Computed values

compound; symmetry; case; functional; result
Sc₃Pb; P6₃/mmc; -; hybrid DFT (HSE06); lowest optical phonon at the zone centre (negative if imaginary) 78.73 cm⁻¹
Cd₂STe; P3m1; -; PET-OMAD-S (machine-learned potential); lowest optical phonon at the zone centre (negative if imaginary) 27.52 cm⁻¹
BaAuZn₂Si; I4mm; -; vdW-DF3-opt2; lowest optical phonon at the zone centre (negative if imaginary) 78.98 cm⁻¹
Sn₇C; Pm; +3.6% shear strain between [001] and [010]; DFT (PBEsol); lowest optical phonon at the zone centre (negative if imaginary) 18.11 cm⁻¹
Pb3SnO6; R-3; at 1.5 GPa; DFT (r2SCAN); lowest optical phonon at the zone centre (negative if imaginary) 61.35 cm⁻¹
Ni2In-type Zr₂Al; -; -; rev-vdW-DF2; lowest optical phonon at the zone centre (negative if imaginary) 103.6 cm⁻¹
Sn5S3Se2; C2/m; -; DFT (PBEsol); lowest optical phonon at the zone centre (negative if imaginary) 28.03 cm⁻¹
boron triiodide; P6₃/m; at 2 GPa; r2SCAN+D3(BJ); lowest optical phonon at the zone centre (negative if imaginary) 39.41 cm⁻¹
Mg₂PdO₄; Cmmm; -; DFT (r2SCAN); "lowest optical phonon at the zone centre (negative if imaginary) 169.3 cm⁻¹; mean electronic relative permittivity 4.628; long-wavelength refractive index (mean over directions) 2.151"
CsCl-type cobalt monosilicide; Pm3̄m; -2.25% biaxial strain in the (001) plane, other dimensions held; PET-OMat-S (machine-learned potential); lowest optical phonon at the zone centre (negative if imaginary) 296.9 cm⁻¹
Hf₂SnSe₆; P3̄m1; +1.5% biaxial strain in the (0001) plane; r2SCAN+D3(BJ); lowest optical phonon at the zone centre (negative if imaginary) 17.03 cm⁻¹
TaNiGe; P6̄m2; -; MACE-MPA-0 (machine-learned potential); lowest optical phonon at the zone centre (negative if imaginary) 94.93 cm⁻¹
MoNi₃; P6₃/mmc; -; BEEF-vdW; lowest optical phonon at the zone centre (negative if imaginary) 119.5 cm⁻¹
KHgF; P4/nmm; -; DFT (r2SCAN); lowest optical phonon at the zone centre (negative if imaginary) 18.36 cm⁻¹
Mg₃ZnSeTe₃; Pm; -; DFT (r2SCAN); lowest optical phonon at the zone centre (negative if imaginary) 41.94 cm⁻¹
Sr₂CoO₂Cl₂; I4/mmm; -; SevenNet-l3i5 (machine-learned potential); lowest optical phonon at the zone centre (negative if imaginary) 75.07 cm⁻¹